Crystal; Case; Theory; Remark; Cu 2p3/2 core-electron binding energy (CEBE) from EF on a scale anchored to one measured line [eV]; Cu 2p3/2 BE shift from the substrate signal [eV]; Initial-state component of the Cu 2p3/2 binding energy shift with respect to the substrate line [eV]; Screening component of the substrate-referenced copper 2p3/2 binding-energy shift [eV]
Cu(111) (clean surface); "surface Cu atom (bonded to 9 Cu, and to O of the adsorbate; 0.1 Å above the adsorbate-free surface's top heavy atom; one of 2 alike) beside reacted SO2Cl2 (split into O2S (on Cu) and 2 × Cl (on Cu)), coverage 1.14 per nm²"; r²SCAN ΔSCF on r²SCAN+rVV10 geometries; "its lab check passed, but had no case like this; other products may be lower"; 932.54; -0.27; -0.28; 0.01